1. B20 NiSi, (001) facet, 8.9 Å thick: DFT (PBE) near-Fermi-level density of states (DOS, window half-width ≈ 0.2 eV) 0.310 states/eV per atom
2. TaMoS2Se2 (P-6m2): SCAN (remark: doubtful) near-Fermi-level density of states (DOS, window half-width ≈ 0.4 eV) 0.376 states/eV per atom
3. MnVO4 (Cmmm), (100) surface, 6.3 Å film: RPBE work function φ 6.2 eV
4. TaW (Cmmm), (100) facet, 4.8 Å thick: DFT (PBEsol) (remark: doubtful) near-Fermi-level density of states (DOS, window half-width ≈ 0.2 eV) 1.312 states/eV per atom